We ran r²SCAN+rVV10 on a 5-atom Ir cluster on TiN(111), with a full layer of NH in the places of the next N (lowest form found, unreacted with the surface) (remark: this method missed its lab check; rests on an intact structure that is metastable against reacting with the surface; an idealized termination) and found that its energy gain per atom on clustering of isolated adatoms (positive if clustering is favorable) is 1.41 eV, its energy cost of splitting off one atom as an isolated adatom is 2.37 eV, its per-atom energy with the bulk metal as zero is 3.17 eV, its cluster binding energy per atom with respect to atoms in vacuum (> 0 if bound) is 4.41 eV and its binding energy relative to separate adsorbed clusters of 3 and 2 atoms (positive if bound) is 3.50 eV. When a 3-atom W nanocluster on the CH3-capped Si(111) surface, one CH3 per top Si atom (most stable cluster geometry obtained, surface reaction not included) is calculated with r²SCAN+rVV10 (remark: this method missed its lab check; may include a change of the surface itself; rests on an intact structure that is metastable against reacting with the surface; the flat form isn't level), the energy gain per atom on clustering of isolated adatoms (positive if clustering is favorable) is 2.70 eV, the energy cost of splitting off one atom as an isolated adatom is 4.29 eV, the per-atom energy with the bulk metal as zero is 5.39 eV and the cluster binding energy per atom with respect to atoms in vacuum (> 0 if bound) is 2.96 eV. We ran HSE06+D3(BJ)//r²SCAN+rVV10 on an Al_2 cluster adsorbed on the α-cristobalite SiO2(101) surface at a coverage of 4.9 single silanols/nm² (most stable cluster geometry obtained, surface reaction not included) (remark: the same calculation in r2SCAN+rVV10 missed its lab check) and found that its energy gain per atom on clustering of isolated adatoms (positive if clustering is favorable) is 0.50 eV, its energy cost of splitting off one atom as an isolated adatom is 1.00 eV and its cluster binding energy per atom with respect to atoms in vacuum (> 0 if bound) is 1.33 eV.